We ran strained cells' stresses (r2SCAN) on silver scandium selenide (AgScSe2) (Fd-3m) (temperature: 300, bands: hse06, carriers: holes, doping: 19) and found that its longitudinal modulus C_L as entered in AMSET is 102 GPa.

We ran strained cells' stresses (r2SCAN+rVV10) on InAlP2 (I-42d) (temperature: 300, bands: hse06, carriers: holes, doping: 19) and found that its longitudinal modulus C_L as entered in AMSET is 137 GPa.

We ran strained cells' stresses (r2SCAN) on ZnAg2GeTe4 (I-4) (temperature: 300, bands: hse06, carriers: electrons, doping: 19) and found that its longitudinal modulus C_L as entered in AMSET is 68 GPa.

When TlSe-type InTlS2 (temperature: 600, bands: hse06, carriers: holes, doping: 19) is calculated with strained cells' stresses (r2SCAN+rVV10), the longitudinal modulus C_L as entered in AMSET is 57 GPa.